As substituting for Si at the coincidence interface of Si-terminated NiSi2(111) with Ti-terminated TiN(111), one solute atom per 0.88 nm², matched at 7:12 surface cells, rotated by 10.9°, TiN strained by -2.8% and -2.8% | RPBE (remark: not checked against measurements; an idealized interface, with no sites tried inside the TiN) | solute segregation energy to the energetically preferred site from a substitutional site in bulk NiSi₂ (negative if bound) -0.56 eV